{"formula": "SrCu2F6", "sg": "C2/m", "xc": "r2SCAN+U", "average Bader volume of Sr [Å^3]": 17.7, "average Bader volume of Cu [Å^3]": 9.0, "average Bader volume of F [Å^3]": 15.3}
{"formula": "cubic Co₉S₈", "sg": "Fm3̄m", "xc": "r2SCAN", "Co 3d orbital occupancy per atom": 7.9, "occupied Co 3d band center relative to the Fermi level [eV]": -2.15, "S 3p orbital occupancy per atom": 4.4, "occupied S 3p band center relative to the Fermi level [eV]": -5.66}